Task: estimate the r²SCAN result for magnesium on the indium site (Mg_In) in Ag5ZnIn (P4/mmm, No. 123) (1 in 4).
Answer: unit-cell edge length a 4.192 Å, length of lattice vector c 7.283 Å, ⟨d⟩ from the doped site to its 12 NNs 2.932 Å and volume change per atom -0.755 %

Task: estimate the r²SCAN result for Ba2Pt6GeAs (R-3m).
Answer: unit-cell edge length a 6.715 Å and length of lattice vector c 16.70 Å

Task: estimate the r²SCAN result for Cs2NaLuAt6 (Fm-3m, No. 225).
Answer: unit-cell edge length a 12.52 Å

Task: estimate the GGA-PBEsol result for Fe5Al3 (Cmmm, No. 65).
Answer: unit-cell edge length a 5.621 Å, length of lattice vector b 7.970 Å, length of lattice vector c 3.976 Å, volumetric mass density 6.716 g/cc, mean nearest-neighbour distance 2.418 Å and mean nearest-neighbour (NN) distance of iron for a coordination number of 8 2.433 Å

Task: estimate the r²SCAN result for iridium on the chromium site (Ir_Cr) in A15 trichromium silicide (1 in 24).
Answer: unit-cell edge length a 4.497 Å, ⟨d⟩ from the doped site to its 14 NNs 2.646 Å and volume change per atom 1.148 %

Task: estimate the r²SCAN result for manganese on the magnesium site (Mn_Mg) in ilmenite-type magnesium metagermanate (1 in 8).
Answer: unit-cell edge length a 4.955 Å, length of lattice vector c 13.81 Å, ⟨d⟩ from the doped site to its 6 NNs 2.163 Å and volume change per atom 0.989 %

Task: estimate the HSE result for Mg3Hg2Se5 (I-4m2, No. 119).
Answer: unit-cell edge length a 4.288 Å, length of lattice vector c 30.01 Å, volumetric mass density 5.231 g/cc, mean nearest-neighbour distance 2.607 Å and shortest interatomic distance d_min 2.579 Å

Q: What does r²SCAN give for silver on the copper site (Ag_Cu) (3-fold site) in Ca2LaCu4Si4 (C2/m, No. 12) (1 in 12)?
A: The unit-cell edge length a is 5.911 Å, the length of lattice vector b is 23.60 Å, the length of lattice vector c is 4.154 Å, the ⟨d⟩ from the doped site to its 3 NNs is 2.491 Å and the volume change per atom is 1.197 %.

Task: estimate the r²SCAN result for SnGe2Si7 (Imm2).
Answer: unit-cell edge length a 3.944 Å, length of lattice vector b 3.951 Å and length of lattice vector c 28.09 Å

Task: estimate the r²SCAN result for silicon on the indium site (Si_In) (site 3 of 5) in In5Ga2P3Sb4 (Cm, No. 8) (1 in 15).
Answer: unit-cell edge length a 7.508 Å, length of lattice vector b 4.344 Å, length of lattice vector c 25.13 Å, ⟨d⟩ from the doped site to its 4 NNs 2.591 Å and volume change per atom -0.981 %

Task: estimate the r²SCAN result for Sn substituting for Si in Ba3SiI2 (Fddd) (1 in 4).
Answer: unit-cell edge length a 10.17 Å, length of lattice vector b 14.26 Å, length of lattice vector c 30.01 Å, ⟨d⟩ from the doped site to its 6 NNs 3.400 Å and volume change per atom 1.616 %

Q: What does r²SCAN give for arsenic on the nitrogen site (As_N) (site 3 of 3) in Ga4Al2N5P (R3, No. 146) (1 in 10)?
A: The unit-cell edge length a is 5.776 Å, the length of lattice vector c is 16.33 Å, the ⟨d⟩ from the doped site to its 4 NNs is 2.314 Å and the volume change per atom is 6.339 %.